DFT results

- GdCoAl<sub>2</sub> in Cmcm: r²SCAN calculated density 6.29 g cm⁻³, decomposition energy (negative if stable) 41 meV/atom, atomization energy per atom 4.45 eV atom⁻¹, D(E<sub>F</sub>) 0.57 per eV per atom
- HfN in R-3m: GGA-PBEsol G 179 GPa, E 442 GPa [experiment: HfN (Fm-3m): shear modulus 141 GPa (isotropic average), Young's modulus 420 GPa (ceramic, 298 K, 5% porosity)]